First-principles data

crystal, case, functional, remark, stable defect charge from VBM to CBM of amorphous InGaZnO4 [e]
"O-vacancy defect with NH added, near the a-Al2O3/a-InGaZnO4 heterointerface", 5.1 angstroms inside the Al2O3 (amorphous) from interface 1, TASK, one site in one model; shallow levels aren't counted, 0.00
regular Ga atom (as a self-trapping site) near the interface of amorphous SiO2 on amorphous InGaZnO4 (model 2), "site in the amorphous InGaZnO4 film, 6.1 Å off interface 2, CN = 4 (O)", DFT (r2SCAN), one site in one model; shallow levels aren't counted, 0.00